Calculated properties

According to r2SCAN, interstitial Fe in WN [Pm-3m] has a q_Bader(Fe) of 1.10 e, a local magnetic moment on Fe of 0 μB, a relaxation volume ΔV_rel of 5.7 Å3 and a minimum Fe-N distance of 2.02 Å. At the r2SCAN level, vacancy-assisted Fe migration in IrAl [Pm-3m, No. 221] (substitutional on the Al site, paired with V_Al) shows a QTAIM (Bader) net atomic charge of Fe at the saddle point of 0.80 e, a Fe magnetic moment at the saddle point of 3.39 μB, a relaxation volume ΔV_rel at the transition state of 1.1 Å3 and a shortest Fe-Ir interatomic distance at the saddle point of 2.35 Å. At the r2SCAN level, the Fe_i defect in CoSi2 [Fm-3m, No. 225] shows a q_Bader(Fe) of -0.09 e, a local magnetic moment on Fe of 0 μB, a relaxation volume ΔV_rel of 2.6 Å3, a minimum Fe-Si distance of 2.39 Å and a minimum Fe-Co distance of 2.60 Å.